Calculated properties

1. amorphous Al2O3 with 7.2 OH per nm², tricarbonyl(trimethylenemethane)ruthenium adsorbed on a full inhibitor layer of bis(dimethylamino)dimethylsilane (bound by SiMe2(NMe2)2 + H* → SiC4H12N* + C2H7N; 1.8 per nm²), less one molecule per cell,, 1.11 nm² cell: ωB97M-V//r2SCAN+rVV10 (remark: not checked against measurements; one patch of a glass that a learned potential made; the slab has a lower form) adsorption energy of the intact molecule, negative when bound -0.87 eV
2. bare W(110), isopropoxodimethylaluminium adsorbed on a full inhibitor layer of (dimethylamino)trimethylsilane (bound by SiMe3(NMe2) → SiC5H14N* + ½ H2; 2.0 per nm²), 1.48 nm² cell: r2SCAN+rVV10 (remark: not checked against measurements) adsorption energy of the intact molecule, negative when bound -0.58 eV